First-principles data

ordered Hf₀.₂₅Ti₀.₇₅O₂ [No. 8], nitrogen substitutional on oxygen (N_O) (site 2 of 8), dopant: N, 6.25%
functional: HSE06+D3(BJ)
remark: doubtful
computed largest Eg near the Fermi energy: 2.224 eV